Calculated properties

Ba₂AgO₂Cl(101̄7) [No. 166]
functional: r2SCAN+rVV10
γ_surf: 0.6 J m⁻²

Mg₂₆ZnO₂₇(100) [No. 225], different surface termination
functional: r²SCAN
γ_surf: 1.1 J m⁻²

Zr2ON2 [C2/m], Rh on Zr's site
functional: r2SCAN, against HSE06's band edges
defect donor level below the conduction band edge: 2.08 eV
acceptor ionization energy: 1.21 eV
min(E_T − E_V, E_C − E_T) for the deepest defect level: 1.21 eV

hP12-WB₂ [No. 194]
functional: r2SCAN+rVV10
ρ_calc: 12.49 g/cc
energy above the convex hull of competing phases: 36 meV/atom
E_coh: 7.31 eV atom⁻¹
DOS(E_F): 0.23 per eV per atom
experiment: WB2 (hexagonal): density = 12.75 g/cm³

Ba₂AuO₂I [No. 166]
functional: r2SCAN+rVV10
net spin moment: 0.0 μB/atom

BiZn16S15 [I-43m], no spin
functional: r²SCAN
ρ_calc: 4.47 g/cc
E_coh: 3.04 eV atom⁻¹
DOS(E_F): 0.38 per eV per atom

LiRhIn₂(110) [No. 225]
functional: r2SCAN+rVV10
γ_surf: 1.2 J m⁻²

D022 TaNi₃
functional: r2SCAN+rVV10
modulus of elasticity in shear: 108 GPa
Young's modulus of elasticity: 283 GPa